Formula & Symmetry & Theory & Average first-shell bond length around the W site [Å] \\
\hline
monoclinic W₂N₃I₃ & Pm, No. 6 & rVV10 & 2.034 \\
monoclinic W₅Te₈ & C2/m, No. 12 & DFT-r2SCAN & 2.787 \\